Computed values

DFT-r2SCAN predicts that Al1 N1 Sc3 (Pm-3m) has a bulk modulus of 116 GPa.
DFT-PBE gives lanthanum metaborate (P21) a bulk modulus of 143 GPa.
DFT-r2SCAN gives Ga1 Ir4 Ni1 W2 (I4/mmm) a bulk modulus of 294 GPa.
r2SCAN+rVV10 predicts that O6 Pd1 Sr1 Te1 (P312) has a bulk modulus of 109 GPa.
DFT-r2SCAN gives Ni1 Ti1 V1 (Cmcm) a bulk modulus of 161 GPa.
r2SCAN+rVV10 gives BiIn2Te2 (R-3m) a bulk modulus of 23 GPa.
r2SCAN+rVV10 gives Be1 P1 Rb1 (P63/mmc) a bulk modulus of 48 GPa.
DFT-r2SCAN gives Eu1 Li1 P1 (P63/mmc) a bulk modulus of 49 GPa.
DFT-r2SCAN predicts that Rh3PdHg4Tl2 (I4/mcm) has a bulk modulus of 100 GPa.
DFT-r2SCAN gives Na2 P1 Pd1 (P63/mmc) a bulk modulus of 35 GPa.
r2SCAN+rVV10 gives Br2 Cl1 Cs1 Pb1 (Pnma) a bulk modulus of 23 GPa.
DFT-r2SCAN predicts that Ir1 Zn6 (Cmmm) has a bulk modulus of 119 GPa.